Calculated properties

hydroxyl-covered monoclinic HfO2(001) with a bridging OH density of 7.6 × 10¹⁴ cm⁻², F atom (in F5Mo; bonded to Mo, and to Hf of the surface) of reacted MoF6 (split into F5MoO (with O from the slab, on Hf) and F (on Hf)), coverage = 0.95/nm2 / PBEsol ΔSCF on r²SCAN+rVV10 geometries (remark: its lab check passed, but had no case like this; other products may be lower) / EB(F 1s) (adsorbate-free surface E_vac = 0, calibrated to one experimental line) 689.87 eV